First-principles data

Crystal & Space group & Case & Theory & Remark & Result \\
\hline
Ru₂NiGeSi₂ & #123 & - & r²SCAN & - & elastic constant C33 407.3 GPa; elastic constant C44 74.99 GPa; Poisson's ratio (Hill average) 0.343; longitudinal speed of sound in a polycrystal 6.318 km/s; transverse speed of sound in a polycrystal 3.087 km/s; elastic Debye temperature 446.7 K \\
Zr₁₀CrW & #2 & (001) plane strained biaxially by +1.6% & r²SCAN+SOC & - & density of states within about 0.4 eV of the Fermi level 1.289 states/eV per atom \\
C₆H₆BrN & #11 & external pressure of 6 GPa & MS1 & - & electron effective mass 2.54 m_e \\
Pt₂In & #194 & - & PET-OMat-S (machine-learned potential) & - & formation energy -0.34 eV/atom \\
GeSiO4 & Fdd2 & +3% uniaxial strain along [001], other dimensions held & r²SCAN & - & hole mass (harmonic mean over directions) 2.778 m_e; uniaxial stress, positive in tension 4.440 GPa \\
C₇H₆N₄Te₃ & #2 & - & HSE06+D3 & doubtful: two programs disagree under rVV10 & hole mass (harmonic mean over directions) 1.604 m_e \\
TaW₂Se₄Te₂ & #156 & - & PET-OMat-S (machine-learned potential) & doubtful: it includes the strain energy of another functional's geometry & formation energy -0.42 eV/atom \\
TaPt & #221 & - & MACE-MPA-0 (machine-learned potential) & doubtful: the cell is unstable against strain in DFT & elastic constant C11 127.8 GPa; elastic constant C12 240.1 GPa; elastic constant C44 61.23 GPa \\
YSc2Ge4 & Immm & on the lattice of YSc2Si4 & GGA-PBEsol & - & mean distance to the nearest neighbour 2.543 Å; mean distance from the Ge site to its first shell of neighbours 2.440 Å \\
ScZrN₂ & #123 & - & PET-OMAD-S (machine-learned potential) & - & formation energy -2.08 eV/atom \\
GaAlNAs & #156 & - & HSE & - & computed band gap 0.00 eV \\
TeSe₃O & #1 & +3% [010] uniaxial strain & GGA-PBEsol & - & longest distance from O to its first shell of neighbours 2.143 Å; mean transverse strain -0.426 % \\